Simulation summary

A nearest-neighbor C_O–N_O pair in monoclinic HfO₂ (charge +2, spin 1/2, on the O site with 3 Hf at a mean 2.08 Å and the O site with 3 Hf at a mean 2.08 Å, about C1 symmetry, nucleus: O with 4 Hf at 2.07 to 2.31 Å, 4.05 Å from the atom with the most spin) was studied in DD-PBE0 on HSE06 geometries, where its ¹⁷O A_iso equals -6.76 MHz, its electron–nuclear dipolar coupling constant T for ¹⁷O (A∥ = A_iso + 2T) equals -2.46 MHz, its ¹⁷O CQ equals 0.80 MHz and its N↑ − N↓ in the atom's Voronoi cell equals 0.018 electrons. Within r²SCAN, the hcp Ru(0001) / FeB-type HfSi(010) junction (listed from the bottom up, matched at 12:2 surface cells, strained by up to 1.7%, each crystal's close-packed rows turned from the last one's by 1°) (remark: this method missed its lab check; an idealized interface) is found to have a Wad of the Ru/HfSi interface with Ru below of 3.76 J/m2. Within HSE06, Hf₀.₅Zr₀.₅O₂ in the polar orthorhombic Pca2_1 structure with La replacing 12.5% and Ce replacing 6.25% of the cations, charge-balanced by vacancies on 3.12% of the O sites (at zero stress, single quasirandom Hf₁₃Zr₁₃La₄Ce₂O₆₂ supercell without domain walls, tensor axes: 1 long axis, 3 along P (P = 0 in fluorite)) (remark: not checked against measurements; the polar phase is strongly distorted) is found to have a d33 of -1.2 pm/V, a d31 of -2.2 pm/V, a d32 of -1.6 pm/V, a d15 of 1.1 pm/V, a d24 of 5.3 pm/V and a clamped-film piezoelectric coefficient d33,f along c of -2.33 pm/V. Within DD-r2SCAN, the point defect Pt_Si in c-Si (total spin moment of 1 μB in the +1 charge state and 0 μB in the 0 charge state) (remark: the spin is unsure; the carrier changes its orbital on the way; from an extrapolated curve; such barriers missed their lab check, and real ones can be far lower) is found to have a hole capture barrier Eb (classical, CCD, initial charge state q = 0) of 0.11 eV. Within RPBE+D4, interstitial O at the coincidence interface of B20 CoSi(001) with two sheets of graphene (one solute atom per 0.77 nm², matched at 4:15 surface cells, rotated by 15°, graphene strained by 0.8% and -3%) (remark: the same calculation in r2SCAN missed its lab check; an idealized interface, with no sites tried inside the graphene; the interface was relaxed in a higher electronic state; the host has moments that may be an artifact) is found to have a per-solute change in Griffith work of fracture with the solute retained on the graphene surface (Rice-Wang theory, negative if embrittling) of 3.57 eV. An In atom (bonded to 4 O; to 5 O without the defect; 2.28 Å from the defect) at an O vacancy (charge +2; the missing O was bonded to 2 In and 2 Zn; nearest metals Zn at 1.9 Å, Zn at 2.3 Å, In at 2.3 Å, In at 3.0 Å and Zn at 3.3 Å) in amorphous InGaZnO4 of low density (4.75 g/cm³) was studied in LAK on r2SCAN geometries (remark: such values missed their lab check, which had only other elements; a learned potential made the glass; the structure isn't a minimum in HSE06; includes a lasting rearrangement of the glass), where its ¹¹⁵In quadrupolar coupling constant C_Q equals -178 MHz. the gas-phase reaction Ga(iPr)3 + HF → Ga(iPr)2F + C3H8 was studied in ωB97M-V//PBE0-D3(BJ), where its molar enthalpy of reaction, Δ_rH_m, at 298 K equals -133.8 kJ/mol, its reaction Gibbs energy, ΔrG, at T = 298 K and p = 1 bar equals -144 kJ/mol, its reaction Gibbs energy, ΔrG, at T = 500 K and p = 1 bar equals -151 kJ/mol and its reaction Gibbs energy, ΔrG, at T = 700 K and p = 1 bar equals -158 kJ/mol. A Ga atom (bonded to 5 O; to 6 O without the defect; 2.52 Å from the defect) at interstitial H (charge +1; as a hydroxyl; nearest metals Ga at 2.5 Å, Ga at 2.5 Å, Ga at 2.7 Å, Ga at 2.7 Å and Ga at 2.8 Å) in a-In–Ga–Zn–O with cation ratio In:Ga:Zn = 1:4:1 was studied in HSE06 on r2SCAN geometries (remark: such values missed their lab check; a learned potential made the glass), where its ⁷¹Ga quadrupolar coupling constant C_Q equals 17.1 MHz. Within optB88-vdW//r2SCAN+rVV10, the reaction Hf(NMe2)4 → Hf(NMe2)3* + NMe2* (Hf(NMe2)4 = tetrakis(dimethylamido)hafnium) at a full inhibitor layer of acetylacetone (enol) (bound by Hacac → C5H7O2* + ½ H2; 3.3 per nm²), less one molecule per cell, on Mo (110), bare (1.54 nm² periodic slab model) (remark: not checked against measurements; an unconfirmed saddle) is found to have a transition-state energy referenced to the reactants at infinite separation of 0.42 eV, an ETS − EIS, with the adsorbed state as initial state (IS) of 1.41 eV and a TS energy on the inhibited surface relative to that on the uninhibited surface, each at its best site of 3.17 eV. the aqueous-phase reaction in which the HO₂⁻ anion oxidizes the Si-H bond of a Si(SiH₃)F₂-H cluster used to model silicon (3 additional explicit water molecules, 1 M etchant, stepwise oxidation) was studied in PBE0-D3(BJ)/SMD//B3LYP-D4 (remark: this method missed its lab check), where its ΔG of the reactant complex vs. separated reactants (25 °C) equals 23.7 kJ/mol, its free energy ΔG of the reaction intermediate referenced to infinitely separated reactants (adduct, 25 °C) equals -46.6 kJ/mol, its G_rel of TS2 (H–O formation + Si–H scission + O–O scission + H transfer, 25 °C, zero at isolated reactants) equals 4.4 kJ/mol and its product-complex free energy at 25 °C, referenced to the free reactants equals -489.3 kJ/mol. Within r²SCAN, C_As at the As core of the 90° Shockley partial dislocation in cubic GaAs [F-43m, No. 216] (Burgers vector 1/6⟨112⟩, line along ⟨110⟩, glide plane (111), core structure: glide set, with the double-period reconstruction, one defect per 16.0 Å of line) (remark: this method missed its lab check in Si; includes the potential of a charged line, which depends on the cell) is found to have a defect–dislocation binding energy at EF = EV + 0.2 eV, positive for attraction of 0.84 eV and a defect–dislocation binding energy at EF = EV + 0.82 eV, positive for attraction of 0.84 eV. the gas-phase electron-impact dissociative ionization ScCl₂(NCO) + e⁻ → Cl⁺ + ScCl(NCO) + 2e⁻ was studied in r2SCAN-D4//ωB97X-D3(BJ) (remark: not checked against measurements), where its thermochemical threshold at 0 K equals 18.38 eV. the gas-phase dissociative ionization e⁻ + TaMeCl2 → TaMeCl + Cl⁺ + 2 e⁻ was studied in ωB97M-V//ωB97X-D3(BJ) (remark: not checked against measurements; a ground state's spin is unsure), where its thermochemical threshold at 0 K equals 18.14 eV. The point defect Auᵢ in alpha-quartz SiO₂ (lowest-energy configuration for each charge state) was studied in HSE06 (remark: not checked against measurements), where its ΔV_rel (q = +1, EF = EV) equals 23.5 Å^3, its Ω_rel for q = +1 with EF at the conduction-band minimum equals 40.4 Å^3, its slope of defect formation energy vs. (001) biaxial tensile strain, charge state +1, Fermi level at VBM equals -95 meV/%, its dE_f/dε for uniaxial stress ∥ [100] (ε > 0 in tension, q = +1, EF = E_VBM, min. over orientations) equals -55 meV/% and its max ∂E_form/∂ε for [100] uniaxial stress, tension positive, maximum taken over orientations, charge state q = +1, εF = VBM equals -26 meV/%. Within ωB97X-D3(BJ), gaseous LiI⁻ (doublet, anion of: lithium iodide) is found to have a distance between Li and I of 2.512 Å. Within LAK ΔSCF on r2SCAN geometries, an O atom (neighbours Ga at 1.85 Å (which has 4 O), Ga at 1.90 Å (4 O), Zn at 2.19 Å (5 O), Ga at 2.26 Å (5 O); 3.11 Å from the defect) at an O vacancy holding one H (charge -1; as H on metal; the missing O was bonded to 1 Ga and 3 Zn; nearest metals Ga at 1.6 Å, Zn at 1.6 Å, Ga at 2.0 Å, Ga at 3.2 Å and Ga at 3.3 Å) in a-In–Ga–Zn–O with cation ratio In:Ga:Zn = 1:3:2 (remark: not checked against measurements; a learned potential made the glass; it may ionize in a larger cell; metals trap two of the electrons, and in HSE06 such forms are almost never as stable as charge +1; without the cell's charged background, about 0.2 eV higher per unit of positive charge) is found to have a ΔBE(O 1s) relative to the O mean in the defect-free film of -0.04 eV. gaseous PHF (name: fluorohydridophosphorus) was studied in ωB97X-D3(BJ), where its distance between P and H equals 1.427 Å, its distance between P and F equals 1.605 Å and its F-P-H bond angle equals 96 degrees. A nearest-neighbor Fᵢ–Hᵢ pair in monoclinic ZrO₂ (charge -1, spin 1/2, about C1 symmetry, nucleus: Zr with 7 O at 2.05 to 2.28 Å, 5.74 Å from the atom with the most spin) was studied in PBEsol on HSE06 geometries (remark: hardly checked against measurements for such a metal; this charge is never the stable one; much of the isotropic part may be the PAW potential's error; the isotropic part is numerically unsure by about 3 MHz; the orbital term is left out, and may be large; the isotropic part lacks core polarization), where its isotropic component of the ⁹¹Zr hyperfine tensor equals -7.24 MHz. orthorhombic Nb₃B₄ [Immm, No. 71] (r2SCAN-optimized geometry with lattice parameters a < b < c) was studied in HSE06 + Boltzmann transport with a constant mean free path (remark: the same calculation in r2SCAN missed its lab check), where its Hall carrier density at 295 K from the absolute value of the average Hall coefficient equals 5.03 ×10²² cm⁻³ and its μ_Hall/ℓ (T = 295 K, MFP ℓ in nm) equals 1.16 cm2/V·s. An In atom (bonded to 4 O; to 5 O without the defect; 2.15 Å from the defect) at an O vacancy (charge +2; the missing O was bonded to 4 In; nearest metals In at 2.1 Å, In at 2.2 Å, In at 2.4 Å, In at 2.8 Å and Zn at 3.0 Å) in amorphous In-Zn mixed oxide with a molar In-to-Zn ratio of 1:2 was studied in r²SCAN (remark: not checked against measurements; a learned potential made the glass; includes a lasting rearrangement of the glass; without the cell's charged background, about 0.2 eV higher per unit of positive charge; with the core hole its sign may differ), where its In 1s binding energy shift in the initial-state approximation, relative to the In mean in the pristine film equals 0.62 eV and its initial-state In 1s core-level binding energy shift relative to the same atom in the defect-free structure equals 0.19 eV. Vacancy-mediated cobalt diffusion in cubic AlNi [Pm-3m, No. 221] (Al-site substitutional–vacancy pair, vacancy also on the Al site) was studied in r²SCAN (remark: not checked against measurements; an upper bound; activation energies built on it missed their lab check), where its activation energy for migration in three dimensions equals 2.19 eV and its highest saddle-point energy for solute jumps, relative to the most stable solute–vacancy pair equals 1.25 eV. Within RPBE, vanadium (V, which isn't a vacancy) on Rh's site in Rh [Fm-3m] (remark: the same calculation in PBEsol missed its lab check) is found to have a relaxation volume of -1.0 Å^3, a slope of the defect formation energy versus biaxial strain in the (111) plane (tensile positive) of 22 meV/% and a dE_f/dε (uniaxial stress ∥ [100], tensile ε > 0) of 6 meV/%. Within r2SCAN with semicore states, a Ga atom (bonded to 4 O at 1.80 to 1.91 Å) in a-In–Ga–Zn–O with cation ratio In:Ga:Zn = 1:3:6 (quenched sample no. 1, free of defects) (remark: such values missed their lab check; a learned potential made the glass) is found to have a ⁷¹Ga quadrupolar coupling constant C_Q of 17.6 MHz. Within transition-state theory on r2SCAN+rVV10, (cyclopentadienyl)tris(dimethylamido)hafnium adsorbed on a full inhibitor layer of trichloro(propyl)silane (bound by Si(nPr)Cl3 → SiC3H7Cl2* + Cl*; 2.0 per nm²) on Cu (111), bare (1.48 nm² periodic slab model) (remark: not checked against measurements; with estimated vibrations) is found to have an activation energy of non-dissociative desorption at 250 °C (Arrhenius) of 0.74 eV, a log10 of the attempt frequency for molecular desorption in s⁻¹ at 250 °C of 19.1, a log10[k_des,mol (s⁻¹)] at 150 °C of 10.3 and a log10[k_des,mol (s⁻¹)] at 250 °C of 12.0. Within transition-state theory on optB88-vdW//r2SCAN+rVV10, (ethylcyclopentadienyl)(pyrrolyl)ruthenium adsorbed on a full inhibitor layer of butanethiol (bound by BuSH → C4H9S* + ½ H2; 5.7 per nm²) on Ru (0001), bare (A = 1.57 nm², P = 10 Pa) (remark: not checked against measurements; with estimated vibrations) is found to have a log10 of the fractional coverage of physisorbed or chemisorbed intact molecules in equilibrium with the gas at 250 °C, not counting reactions of -8.3. Within rev-vdW-DF2, MoCl₅/MoSi₂(110) (tetragonal phase, Mo/Si-terminated) (remark: this method missed its lab check on binding energies) is found to have a harmonic Gibbs free energy of adsorption at 10 Pa and 200 °C of -4.32 eV, a harmonic Gibbs free energy of adsorption at 10 Pa and 300 °C of -4.02 eV and a harmonic Gibbs free energy of adsorption at 10 Pa and 400 °C of -3.73 eV. CH₂CCHCCH on Al-terminated θ-CuAl₂(001) was studied in detailed balance with unit sticking on rev-vdW-DF2 (remark: this method missed its lab check on binding energies), where its common logarithm of the desorption rate coefficient k_des in s⁻¹ at 200 °C equals -15.9, its common logarithm of the desorption rate coefficient k_des in s⁻¹ at 300 °C equals -9.6 and its common logarithm of the desorption rate coefficient k_des in s⁻¹ at 400 °C equals -5.2. Within optB88-vdW//rev-vdW-DF2, BH adsorbed on W(110) (remark: the same calculation in rev-vdW-DF2 missed its lab check) is found to have an E_form using BH₃ gas and H₂ gas as references of -1.80 eV. Within r2SCAN-D4//ωB97X-D3(BJ), the gas-phase ion-pair formation e⁻ + InCl3(OMe2) → InCl3⁻ + Me2O⁺ + e⁻ (remark: not checked against measurements) is found to have a thermochemical threshold at 0 K of 7.95 eV. o-Ni₄B₃ was studied in RPBE//rev-vdW-DF2 (remark: not checked against measurements), where its harmonic formation enthalpy at 298 K equals -0.278 eV/atom. wurtzite-type ZnO (coherently strained (0001) film, -1% biaxial, one polarization domain) was studied in r2SCAN+rVV10, where its clamped-ion piezoelectric coefficient e33 equals -0.71 C/m², its internal-strain part of the piezoelectric stress constant e33 equals 1.92 C/m² and its clamped-ion elastic constant C33 equals 331 GPa. Within r²SCAN, Al segregated at the Σ5 (210)[001] symmetric tilt grain boundary in fcc Ir (energetically preferred site, 0.83 nm² of boundary area per solute atom) is found to have a d_min(Al-Ir) at the Al solute of 2.39 Å, a q_Bader of the Al solute of 2.26 e and an aluminum solute atomic volume from Voronoi analysis of 14.8 Å^3.